With rev-vdW-DF2, we obtain for the reaction Ru(CH3)Cp(CO)* → Ru(CH3)(Cp)* + CO* on Ru(0001) a transition-state Ru–C bond length for the bond being broken of 2.64 Å, a magnitude of the TS imaginary frequency with the slab atoms held fixed of 63 cm-1, a Q<sub>ads</sub>^TS (Bader, net) of -0.24 e and a ZPE correction to E<sub>a</sub>,fwd of -0.02 eV.